DFT results

When a N atom occupying an As lattice site next to a Cu atom occupying a Ga lattice site in zincblende GaAs (charge -2, atom: N with 3 Ga at 1.99 Å and 1 Cu at 2.10 Å, part of the defect) is calculated with r²SCAN, the ground-state partial charge on nitrogen from Bader analysis is -1.34 e. We ran r²SCAN on a Li atom occupying a Ga lattice site next to a F atom occupying a N lattice site in wurtzite GaN [P6_3mc, #186] (defect charge of 0) and found that its average net Bader charge of 2 nitrogen atoms at a distance of 4.0 Å from the defect centre is -1.61 e. We ran r²SCAN on an N atom (bonded to 5 Ti at 2.06 to 2.15 Å; 2.5 Å from the defect's centre; 2.1 Å into the electrode from the electrode's outer plane) at Al on Ti's site (0.4 Å outside the electrode's outer plane) in a stack of monoclinic HfO2(010) sandwiched between TiN(001) electrodes (remark: one small model of the interface; the stack has a lower, rebuilt form) and found that its ground-state atoms-in-molecules (AIM) charge on N is -1.80 e. We ran r2SCAN on r2SCAN+rVV10 geometries on a surface N atom (bonded to H and 2 Si, and to Ga of the adsorbate; 0.8 Å below the adsorbate-free surface's top heavy atom) beside intact adsorbed GaMe3 on amorphous Si3N4 surface bearing 4.3 F nm⁻² and 4.3 NH nm⁻² (adsorption density 0.86 nm⁻²) (remark: one small patch, and a learned potential made the glass; the surface is metastable, as it has a lower form) and found that its initial-state Bader charge of N (no core hole) is -1.94 e and its Bader charge on core-ionised N, counting the hole's positive charge is -1.63 e. We ran r2SCAN on r2SCAN+rVV10 geometries on an N atom (in C6H18N3Zr; bonded to 2 C and Zr; one of 2 alike) of the adsorbed product of the step O-H* + Zr(NMe2)4 → O-Zr(NMe2)3* + HNMe2 on hydroxylated monoclinic ZrO2 (001) facet with 7.5 μ-OH groups per nm² (adsorption density 0.93 nm⁻²) (remark: the product may have lower forms) and found that its initial-state Bader charge of N (no core hole) is -1.29 e, its Bader charge on core-ionised N, counting the hole's positive charge is -1.21 e and its increase in the adsorbate's Bader electron population with the core hole (an overestimate of the charge transfer) is 0.17. We ran r2SCAN on r2SCAN+rVV10 geometries on an N atom (in NH2; bonded to 2 H, and to 2 Cu of the surface; one of 2 alike) of the adsorbed product of the step N2H4 → NH2* + NH2* (N2H4 dissociates at its N-N bond) on clean (110) surface of copper (adsorption density 0.93 nm⁻²) (remark: the product may have lower forms) and found that its initial-state Bader charge of N (no core hole) is -1.24 e, its Bader charge on core-ionised N, counting the hole's positive charge is -1.30 e and its increase in the adsorbate's Bader electron population with the core hole (an overestimate of the charge transfer) is 0.55. We ran r2SCAN on r2SCAN+rVV10 geometries on an N atom (bonded to C and Ta) of intact adsorbed Ta(NtBu)(NEt2)3 on bare NiSi(010), in the setting Pnma, whose b is the shortest axis (coverage 0.44 per nm²) (remark: the thin slab distorts; the surface is metastable, as it has a lower form; a charge-transfer final state, so the main line may lie higher) and found that its Bader charge on core-ionised N, counting the hole's positive charge is -1.14 e and its increase in the adsorbate's Bader electron population with the core hole (an overestimate of the charge transfer) is 0.59. We ran r2SCAN on r2SCAN+rVV10 geometries on an N atom (bonded to 2 C and Hf; one of 3 alike) of intact adsorbed Hf(NEtMe)4 on hydroxylated m-HfO2(-111) surface with terminal OH, bridging OH and H2O coverages of 2.3, 2.3 and 2.3 nm⁻² (adsorption density 0.76 nm⁻²) (remark: at best metastable, as a reacted form is lower; a bond of the surface opens) and found that its initial-state Bader charge of N (no core hole) is -1.29 e, its Bader charge on core-ionised N, counting the hole's positive charge is -1.20 e, its increase in the adsorbate's Bader electron population with the core hole (an overestimate of the charge transfer) is 0.11 and its range (max − min) of N 1s shifts over like atoms in the initial-state approximation is 0.31 eV. When Be on B's site next to a vacancy of N in BN [F-43m] (charge 0, atom: N with 3 B at 1.52 to 1.54 Å and 1 Be at 1.63 Å, 1.6 Å from the defect) is calculated with r²SCAN (remark: the vacancy's electrons may be shared out unevenly), the ground-state partial charge on nitrogen from Bader analysis is -2.26 e and the change in N Bader charge relative to the perfect crystal is -0.07 e. We ran r2SCAN on r2SCAN+rVV10 geometries on an N atom (bonded to 2 C and Ta; one of 4 alike) of intact adsorbed Ta(NMe2)5 on (2×1)-reconstructed Si(100) surface with each dimer atom capped by one F (adsorption density 0.85 nm⁻²) (remark: at best metastable, as a reacted form is lower) and found that its initial-state Bader charge of N (no core hole) is -1.24 e, its Bader charge on core-ionised N, counting the hole's positive charge is -1.18 e, its increase in the adsorbate's Bader electron population with the core hole (an overestimate of the charge transfer) is 0.12 and its range (max − min) of N 1s shifts over like atoms in the initial-state approximation is 0.64 eV. We ran r2SCAN on r2SCAN+rVV10 geometries on an N atom (in F2N; bonded to 2 F, and to Ge of the surface) of reacted NF3 (split into F2N (on Ge) and F (on Ge)) on Ge(100)-(2×1), with one OH and one H on each dimer, and every OH on the same side of the row (coverage 0.78 per nm²) (remark: other products may be lower) and found that its initial-state Bader charge of N (no core hole) is 0.09 e. When an N atom (in C2H6N; bonded to 2 C, and to 2 Al of the surface) of reacted Ta(NMe2)5 (split into C8H24N4Ta (on Al and N) and C2H6N (on Al)) on bare AlN(10-10) (coverage 0.59 per nm²) is calculated with r2SCAN on r2SCAN+rVV10 geometries (remark: other products may be lower), the initial-state Bader charge of N (no core hole) is -1.49 e, the Bader charge on core-ionised N, counting the hole's positive charge is -1.31 e and the increase in the adsorbate's Bader electron population with the core hole (an overestimate of the charge transfer) is 0.19.